Calculated properties

* Li₂ScRhO₄ (space group P2/m), substitutional cadmium impurity at the lithium site (Cd_Li) (site 2 of 2), site fraction 1/8: HSE06 computed largest gap near EF 2.242 eV, computed energy separation between the highest filled and lowest empty states 0.000 eV, total spin moment per cell 1 μ_B, largest single-site spin moment (m_max) 0.184 μ_B
* Ca₂Zn₂P₃ (space group P1̄): r2SCAN+D4 computed largest gap near EF 0.587 eV, computed energy separation between the highest filled and lowest empty states 0.587 eV
* Sc₂InAlN₄ (space group P4/mmm), neutral scandium vacancy (V_Sc), 32-atom supercell: r2SCAN+rVV10 (remark: doubtful: the moment doesn't fit the electron count, so bands are partly filled on this k-mesh) computed largest gap near EF 1.029 eV, computed energy separation between the highest filled and lowest empty states 0.000 eV
* La₂Y₂Sc₂O₉ (space group Cm): DD-r2SCANH computed largest gap near EF 6.263 eV, computed energy separation between the highest filled and lowest empty states 6.263 eV
* Sn₂GeSi₃N₈ (space group R3m): DD-r2SCANH computed largest gap near EF 3.215 eV, computed energy separation between the highest filled and lowest empty states 3.215 eV
* Mg₆W₃O₁₄N (space group P1), far configuration: vdW-DF2 computed largest gap near EF 1.215 eV, computed energy separation between the highest filled and lowest empty states 1.215 eV
* Lu2Sn2O7 (space group Fd-3m), Dy substituting for Lu, 1 in 8: DD-PBE0 (remark: doubtful) computed largest gap near EF 5.048 eV
* Sn₅S₆Se₄, substitutional nitrogen impurity at the sulfur site (N_S) (site 2 of 3) in a sheet, site fraction 1/12: HSE06 computed largest gap near EF 1.528 eV, computed energy separation between the highest filled and lowest empty states 1.528 eV, total spin moment per cell 1 μ_B, largest single-site spin moment (m_max) 0.608 μ_B
* Pb₄SSeTe₂ (space group R3̄m), substitutional chlorine impurity at the selenium site (Cl_Se), site fraction 1/4: HSE06 computed largest gap near EF 0.774 eV, computed energy separation between the highest filled and lowest empty states 0.000 eV
* W₂S₃Se (space group P1), substitutional chlorine impurity at the sulfur site (Cl_S) (site 2 of 3), site fraction 1/18: GFN1-xTB (tight binding) (remark: doubtful: it relaxed to a cell whose proportions differ from the given one's by over 8%) computed largest gap near EF 1.073 eV, computed energy separation between the highest filled and lowest empty states 0.000 eV
* La₄Y₂O₉ (space group Cm), neutral oxygen vacancy (V_O) (site 9 of 9), 30-atom supercell: r²SCAN computed largest gap near EF 2.976 eV, computed energy separation between the highest filled and lowest empty states 0.946 eV
* palmierite-type Ba₃Nb₂O₈, substitutional indium impurity at the niobium site (In_Nb), site fraction 1/4: r²SCAN computed largest gap near EF 3.329 eV, computed energy separation between the highest filled and lowest empty states 0.034 eV